{"formula": "hexagonal La2O3", "sg": "P-3m1", "case": "Co on La's site, net spin 3 μB at charge -1 and 2 μB at charge -2, in a metastable form at charge -2", "xc": "DD-r2SCAN", "remark": "it has rearranged away from the named sites; such values missed their lab check", "reorganization energy in charge state -1, from the optimized geometry of charge state -2 [eV]": 1.73}
{"formula": "Cl2 adsorbed on Si0.5Ge0.5(100), with OH on each dimer's Si and H on its Ge, on alternate sides of the row", "case": "coverage 0.82 per nm², intact", "xc": "r2SCAN+rVV10", "remark": "one random arrangement of the alloy; at best metastable, as a reacted form is lower in r2SCAN+rVV10", "surface preparation energy (distortion to the adsorption geometry) [eV]": 0.04, "adsorbate contribution to the deformation energy [eV]": 0.02, "interaction energy of the deformed adsorbate and surface [eV]": -0.47, "nonlocal dispersion contribution to the adsorption energy [eV]": -0.14, "change in zero-point energy upon adsorption [eV]": 0.02, "highest harmonic ν̃ of the adsorbate [cm-1]": 460}
{"formula": "bare Ir(111)", "case": "band of the bend of CH bonded to two C and Co (the 5th highest in wavenumber of 6 such; 2 modes per cell) at the reacting site after the step CoCp(CO)2 → Co(C5H5)(CO)* + CO*, 1.0 nm² cell", "xc": "rev-vdW-DF2", "remark": "not checked against measurements; the product may have lower forms", "out-of-plane IR intensity per cell [km/mol]": 1.9}
{"formula": "tetragonal AlTiN2", "sg": "I41/amd, tetragonal", "case": "Va_{N}-mediated In_{N} diffusion, an ordered alloy", "xc": "RPBE on r2SCAN geometries", "remark": "the same calculation in r2SCAN missed its lab check; an upper bound; diffusion in real samples may be far faster", "activation energy of diffusion with equilibrium vacancies, referenced to N2 [eV]": 4.72}